First-principles data

## Ag(100)|MgO|NiO|NiO at +1.3% strain
VASP (PBE+U) results
electronic work function φ: 3.67 eV
energy of ordering: 46.4 meV
work of separation: 0.384 J/m2